First-principles data

Q: What does r2SCAN give for the 180° (010) wall between ferroelectric domains of Pca21 orthorhombic ZrO2 (with the tetragonal pattern reversed and the polar layers shifted by half a cell, strained across the polar axis by 0% along a and +1.5% along b) (remark: not checked against measurements)?
A: The σ_DW is 225.2 mJ/m², the energy barrier for collective wall migration by one step (O remains in its cation tetrahedron) is 437.2 mJ/m² and the polarization change across the domain wall, O staying in its cation tetrahedron is 97.7 μC/cm².

Q: What does RPA@r2SCAN on r2SCAN+rVV10 geometries give for the 180° domain wall on (010) in polar orthorhombic (Pca21) HfO2 (with the tetragonal pattern reversed and the polar layers in register, which is locally Pbca) (remark: not checked against measurements; in a short cell, with convergence untested)?
A: The σ_DW is -41 mJ/m² and the energy barrier for collective wall migration by one step (O remains in its cation tetrahedron) is 578.0 mJ/m².